First-principles data

formula; symmetry; case; functional; remark; result
Al₃CuNiPdY₃; No. 143; neutral vacancy on the Y sublattice, vs. pure elements, 27 atoms/cell; DFT (r2SCAN); -; energy of formation 3.49 eV
RhIrTi₄; No. 123; (101) slab, 5.8-Å-thick slab; DFT (LDA); doubtful: it includes the strain energy of another functional's geometry; E_surf 2.67 J/m2